First-principles data

Formula; Space group; System; Method; Remark; Result
SrIrNiZn; R3m; -; DFT (PBEsol); -; "C13 26.90 GPa; C33 107.1 GPa; C44 15.96 GPa; direction-averaged ω_p 3.530 eV; intraband plasma energy for polarisation parallel to the basal plane 3.983 eV; Drude ħω_p (c-axis component) 2.379 eV"
rubidium beryllium fluoride (RbBe2F5); C2; -; DFT (PBEsol); -; calculated energy band gap 7.24 eV
LaAu2Si2; I4/mmm; -; DFT (r2SCAN); -; electronic DOS in a window of about ±0.2 eV centered on the Fermi energy 0.260 states/eV per atom
indium tin antimonide (InSnSb); P3m1; -0.75% uniaxial deformation along [0001]; WC; -; electronic DOS in a window of about ±0.2 eV centered on the Fermi energy 0.404 states/eV per atom
In2Al3GaAs4P2; Cm; -; DFT (r2SCAN); -; E_f -0.50 eV/atom
intermetallic YTiRh2; P4/mmm; -; DFT (PBEsol); without LO-TO splitting; maximum zone-center phonon frequency (no LO-TO splitting) 277 cm^-1
TaNbSi3C5; P3m1; -; DFT (r2SCAN); -; calculated energy band gap 0.00 eV
Hf1 Re1 Se2 Te2; P-6m2; -; hybrid DFT (HSE06); -; calculated energy band gap 0.00 eV